Simulation summary

At the PBEsol ΔSCF on r2SCAN+rVV10 geometries level, a surface Hf atom (bonded to 5 O, and to 2 F of the adsorbate; 0.8 Å below the adsorbate-free surface's top heavy atom) beside reacted WF6 (split into F5W (on Hf and O) and F (on Hf)) on bare (-111) surface of monoclinic HfO₂ (surface coverage 0.76 nm⁻²) (remark: its lab check passed, but had no case like this; its calibration, in a metal, may not carry over; other products may be lower; less sure for a transition metal in a compound) shows a core-level Hf 4f7/2 binding energy (from the vacuum level of the adsorbate-free surface, calibrated to one measured line) of 21.78 eV.